With PBE, we obtain for ScBiAl2O6 in R3, #146 (ε_[0001] = +1.6%, uniaxial) a volume of 10.9 Å³ per atom. Calculations on Fe3Co3Ga2C in P4mm, #99 (ε_biax = +0.5% in the (001) plane) with PET-OMat-S (machine-learned potential) yield a volume of 11.2 Å³ per atom. In the lab, unstrained GeSb4Te7 (hexagonal, P-3m1) shows a = 4.21, c = 23.65 Å. In the lab, unstrained GeSb4Te7 (trigonal, P-3m1) shows a density of 6.503 g/cm³ (calculated from lattice parameters). Calculations on hexagonal GeSb4Te7 (ε_biax = -1.5% in the (0001) plane) with rev-vdW-DF2 yield a lattice constant a of 4.238 Å, a lattice constant c of 24.05 Å, a density of 6.450 g/cm³, a mean distance to the nearest neighbour of 3.016 Å, a shortest distance from Sb to its first shell of neighbours of 3.008 Å and a longest distance from Sb to its first shell of neighbours of 3.180 Å. With PBE, we obtain for La2BiAlO6 in P-6m2, #187 an energy of formation of -2.70 eV per atom. With GW (G0W0 from PBE), we obtain for ordered Ga0.5Sc0.5N in P3m1, #156 (using the GaAlN2 cell parameters) a calculated smallest direct gap of 4.434 eV. In the lab, BiTeBr (CdI2 type) shows a band gap of 0.6 eV (approximate). With rVV10, we obtain for BiTeBr in Pnma, #62 a calculated band gap of 1.11 eV. Calculations on CoAl in R-3m with PBEsol yield a density of states within about 0.2 eV of the Fermi level of 0.897 states/eV per atom, a mean Fermi velocity of 3.481 10⁵ m/s, a spin polarisation near the Fermi level of -26.22 % and a largest spin moment on one atom of 0.632 μB. Calculations on MgZnCl4 in Cmmm with SevenNet-0 (machine-learned potential) (remark: without LO-TO splitting) yield a top optical phonon of 299 cm⁻¹. Calculations on Fe4Co3Pt in Cmmm (+2% uniaxial strain along [010]) with PBEsol yield a volume of 11.7 Å³ per atom. With r2SCAN, we obtain for ordered Hf0.5Ti0.5O2 in Cm, #8 (ε_biax = +3% in the (010) plane) (remark: doubtful) a hole mass (harmonic mean over directions) of 4.187 m_e and an energy relative to the unstrained cell of 23.02 meV/atom. With PBEsol, we obtain for Mg4Cd4S5Se3 in R3m, #160 (using the Mg4Zn4S5Se3 cell parameters) a hole mass (harmonic mean over directions) of 0.430 m_e. With PET-OMat-S (machine-learned potential), we obtain for Co6ZrSiGe5 in P6mm, #183 a bulk modulus of 173 GPa. Calculations on pyrochlore Sb2Pb2O7 (+2% [110] uniaxial strain, lateral dimensions fixed) with PBE yield a mean distance to the nearest neighbour of 2.139 Å, a shortest distance from Pb to its first shell of neighbours of 2.291 Å and a longest distance from Pb to its first shell of neighbours of 2.444 Å. Calculations on GaB3N2P2 in P-6m2, #187 with rev-vdW-DF2 yield a density of 2.888 g/cm³, a mean distance to the nearest neighbour of 1.782 Å, a lattice constant a of 3.086 Å, a lattice constant c of 13.39 Å and a mean distance from the Ga site to its 3 nearest neighbours of 1.782 Å. With LDA, we obtain for Mg2Cd2ZnHgTe6 in P1, #1 a volume of 31.7 Å³ per atom. Calculations on W3NbS4Te4 in P3m1, #156 (ε_biax = +2.4% in the (0001) plane) with r²SCAN+D3(BJ) yield a volume of 22.5 Å³ per atom.